Within DFT (LDA), a (111)-oriented antifluorite Mg2C surface (t_film = 12.5 Å) is found to have an electron affinity of 1.83 eV.

Within MACE-MPA-0 (machine-learned potential), Nb substituting for Ga in hexagonal YGaO3 [P63cm] (1 in 6) is found to have a substitution energy of -0.08 eV.

Y3CuAl3Ge2 [P31m] was studied in vdW-DF-cx, where its density of states within about 0.4 eV of the Fermi level equals 0.418 states/eV per atom.

Within DFT-PBEsol, a (110)-oriented Zr4FeCu3 surface [P4/mmm] (t_film = 11.3 Å) is found to have a work function of 3.87 eV.

Within DFT-PBEsol, a (100)-oriented SrPd2ZnAl surface [I-4m2] (t_film = 8.3 Å) is found to have a calculated band gap of 0.00 eV.

Within HISS, a (100)-oriented Sr2Cu2Zn surface [Immm] (t_film = 4.2 Å) (remark: doubtful) is found to have a work function of 2.50 eV.

A neutral Pd-on-Co antisite in Fe3CoPd4 [C2/m] (32-atom cell) was studied in DFT-PBEsol, where its density of states within about 0.4 eV of the Fermi level equals 0.820 states/eV per atom, its spin polarisation near the Fermi level equals -59.36 %, its net spin moment of the cell equals 46.76 μB and its largest spin moment on one atom equals 3.027 μB.

ordered Bi3Te1.5S2.5 [Cm] was studied in rev-vdW-DF2, where its density of states within about 0.4 eV of the Fermi level equals 0.308 states/eV per atom.

Within TASK, MgAl2GeO6 [C2/c] is found to have a hole mass (harmonic mean over directions) of 1.934 m_e.

Within DFT-r2SCAN, a Br-for-O substitution (Br_O) in tetragonal zircon BiVO4 (substituted fraction x = 1/24) is found to have a calculated gap between filled and empty levels of 0.904 eV.

Within r²SCAN+rVV10, Sr2Pd4ZnSi3 [P-4m2] is found to have a density of states within about 0.4 eV of the Fermi level of 0.475 states/eV per atom.

Within DFT-PBEsol, a neutral Ti monovacancy (V_Ti) (site 2 of 3) in Ti2Se3 [P-31c] (40-atom simulation cell, Ti-rich chemical potentials) is found to have a formation energy of 1.98 eV.

A Sn-for-Sb substitution (Sn_Sb) (site 3 of 5) in Ga4Al2AsSb5 [P3m1] (substituted fraction x = 1/20) was studied in PET-OMat-S+D3(BJ) (machine-learned potential), where its substitution energy equals 0.75 eV.

a (0001)-oriented Ti3Nb2Al2 surface [R-3m] (t_film = 20.0 Å) was studied in DFT-HSE06, where its work function equals 3.06 eV.

Within DFT-r2SCAN, a neutral Au-on-Zn antisite (Au_Zn) in CaAu6Zn6 [P6/mmm] (39-atom cell, chemical potentials of the pure elements) is found to have a formation energy of 0.16 eV.

Within SOGGA, the (11-20) surface of ZrNbAlC [P-6m2] (4.8 Å film) is found to have a density of states within about 0.2 eV of the Fermi level of 0.630 states/eV per atom.